crystal; space group; theory; ΔH_f [eV per atom]
Sr₂SnS₅; P2₁2₁2; r2SCAN; -1.5
Tl4CaPu3O12; Im-3m; r2SCAN+U; -2.2
PtCu3Au; C2/c; r2SCAN; -0.1
Sr₂YFe₂GaO₇; Cc; r2SCAN+U; -2.6
Tl₂NiPd₃Se₆; P3̄m1; r2SCAN; -0.5
C₈H₇NO₂; P2₁; r2SCAN+rVV10; -0.2
C₁₃H₁₄FNO₇S; P2₁; r2SCAN+rVV10; -0.5
HgGeSb₂; I4̄2d; r2SCAN+rVV10; 0.1
TlPbMn₂Cl₈; P3̄; r2SCAN+U+rVV10; -1.3
La4Pt7; C222; r2SCAN; -1.2
LaScIrO₆; P3̄1c; r2SCAN; -2.4
LuBiSe₃; R3m; r2SCAN+rVV10; -1.2